DFT results

According to optB88-vdW//rev-vdW-DF2, the loss of one H atom from adsorbed NH3 to the Mo(321) surface, leaving NH2* and H*, at a (CH3)3CN precoverage of 3.0 per nm² (1.67 nm² of surface per periodic cell) (remark: the same calculation in rev-vdW-DF2 missed its lab check on clean surfaces' barriers; the layer has a lower arrangement that the search missed; counts from the reactant's rearranged layer; the top may be too high, as its layer is in a higher form than the reactant's; the search may have missed a lower arrangement of the layer; the clean surface's cell may differ in width) has an E_TS(covered) − E_TS(clean), both relative to the gas phase of 0.29 eV.
At the optB88-vdW//rev-vdW-DF2 level, the dissociation of adsorbed SiH(CH3)3 into adsorbed Si(CH3)3 and H on Cl-precovered Ru(0001) (5.9 Cl atoms per nm²) (1.02 nm² of surface per periodic cell) (remark: the same calculation in rev-vdW-DF2 missed its lab check on clean surfaces' barriers; the clean surface's value is doubtful; it binds differently on the clean surface) shows an E_TS(covered) − E_TS(clean), both relative to the gas phase of -0.14 eV.